Simulation summary

Crystal	Theory	Result
YIr/SiGe(110) metal-semiconductor junction	DFT-r2SCAN	interface energy 0.13 J m⁻²
Sc5Sn3 on CdZnTe2(001)	DFT-r2SCAN	interface energy -0.28 J m⁻²
Ni3Si on Si(001), with segregated Er	DFT-r2SCAN	interface energy 0.21 J m⁻²
LaSi2 on AlN(0001)	DFT-r2SCAN	interface energy 1.59 J m⁻²
YB₁₂/SiGe(001) metal-semiconductor junction	DFT-r2SCAN	interface energy 1.47 J m⁻²
ScNi2Ga on InAlAs2(001)	DFT-r2SCAN	interface energy 0.02 J m⁻²
Sc₃Si₅/AlGaAs₂(110) metal-semiconductor junction	DFT-r2SCAN	interface energy 0.17 J m⁻²
Ti₅Sn₃/3C-SiC(110) metal-semiconductor junction	DFT-r2SCAN	interface energy 1.10 J m⁻²
Mo on Si(111)	DFT-r2SCAN	interface energy 0.89 J m⁻²
YSb/ZnTe(110) metal-semiconductor junction	DFT-r2SCAN	interface energy -0.60 J m⁻²
Hf₂Cu/3C-SiC(110) metal-semiconductor junction	DFT-r2SCAN	interface energy 1.29 J m⁻²
TaIr/GaAs(001) metal-semiconductor junction	DFT-r2SCAN	interface energy 1.38 J m⁻²
Ca₅Si₃/c-BN(001) metal-semiconductor junction	DFT-r2SCAN	interface energy 3.06 J m⁻²
Hf₃Rh₅/Si(111) metal-semiconductor junction	DFT-r2SCAN	interface energy -0.01 J m⁻²
TaC on 4H-SiC(0001)	DFT-r2SCAN	interface energy 1.92 J m⁻²
NiSi2 on ZnSe(001)	DFT-r2SCAN	interface energy 0.49 J m⁻²
Hf₃Si₂/diamond(111) metal-semiconductor junction	DFT-r2SCAN	interface energy 3.35 J m⁻²
C49-TiSi2 on Si(111), with segregated Er	DFT-r2SCAN	interface energy 0.90 J m⁻²
PtSi on Si(001), with segregated Ir	DFT-r2SCAN	interface energy 0.51 J m⁻²
YTe/InAlAs₂(001) metal-semiconductor junction	DFT-r2SCAN	interface energy -0.28 J m⁻²
NiAl/diamond(001) metal-semiconductor junction	DFT-r2SCAN	interface energy 4.23 J m⁻²
AuCu₃/ZnSe(001) metal-semiconductor junction	DFT-r2SCAN	interface energy 1.05 J m⁻²
Ta₂C/3C-SiC(001) metal-semiconductor junction	DFT-r2SCAN	interface energy 2.51 J m⁻²
MoSi₂/ZnS(001) metal-semiconductor junction	DFT-r2SCAN	interface energy 2.01 J m⁻²
PtZn on 3C-SiC(110)	DFT-r2SCAN	interface energy 2.15 J m⁻²
Tl/CdTe(110) metal-semiconductor junction	DFT-r2SCAN	interface energy 0.11 J m⁻²
VNi₂/ZnO(0001̄) metal-semiconductor junction	DFT-r2SCAN	interface energy 0.19 J m⁻²
MoAl5 on ZnTe(001)	DFT-r2SCAN	interface energy 1.15 J m⁻²
Tl/β-Ga₂O₃(001) metal-semiconductor junction	DFT-r2SCAN	interface energy 1.48 J m⁻²
LaPd₅/H-terminated diamond(110) metal-semiconductor junction	DFT-r2SCAN	interface energy 0.05 J m⁻²
NbB₂/InAs(001) metal-semiconductor junction	DFT-r2SCAN	interface energy 1.51 J m⁻²
Ag/Nb	DFT-r2SCAN	interfacial energy 0.723 J m⁻²; ideal work of separation 2.399 J m⁻²